Formula; Space group; Functional; Atomic volume [A^3/atom]
trigonal PtSi5C5Sn; P3m1; PBEsol; 12.3